Calculated properties

Compound  Symmetry  System  Method  Remark  Result
hexafluorobutadiene adsorbed on Si(111), with one H on each top Si atom  -  coverage 0.87 per nm², intact  rev-vdW-DF2//r²SCAN+rVV10  not checked against measurements  adsorption energy (negative if bound) -0.28 eV
an interstitial O2 molecule in amorphous Ga2O3  -  at a site beside a void where it rests at charge 0 as a triplet O2 molecule, with O bonded to no metal, and O bonded to no metal  HSE  a learned potential made the glass; not checked against measurements, and a related check on crystals missed; one site in one model  trap depth E_c − E_t (0/2-) 0.48 eV; trap depth E_c − E_t (0/-) 0.16 eV; trap depth E_c − E_t (-/2-) 0.79 eV
indium gallium zinc oxide  R3m, #160  gold replacing indium  r²SCAN  -  closest gold–oxygen distance, charge state -1 2.21 Å; displacement of Au from the lattice site in charge state -1 0.05 Å
gaseous MoHF⁻  -  sextet, anion of: fluorohydridomolybdenum  ωB97X-D3(BJ)  -  Mo Hirshfeld charge -0.19 e; H Hirshfeld charge -0.32 e; F Hirshfeld charge -0.49 e; Hirshfeld spin density on Mo 4.83; Hirshfeld spin density on H 0.07; Hirshfeld spin density on F 0.10